Q: What does r2SCAN+rVV10 give for a (1 0 1)-oriented surface of tetragonal MoRh5Ga4 [P4/mmm] (t_film = 11.3 Å)?
A: The E_surf is 2.5 J/m².

Task: estimate the r2SCAN meta-GGA result for neutral arsenic on the calcium site in orthorhombic CaScAsO [Pmma] (32 atoms/cell).
Answer: average nearest-neighbor outward relaxation at the defect site 0.037 angstrom and maximum change in position of a host atom 0.163 angstrom